[TiCl(OH)4]2- in aqueous media, trigonal-bipyramidal geometry, spin doublet / ωB97M-V/SMD//B3LYP-D4 with no outer waters / Ti–Cl Wiberg bond index: 0.34 / lowest Ti–hydroxide bond order (Wiberg): 0.61 / highest WBI among the Ti–OH bonds: 0.66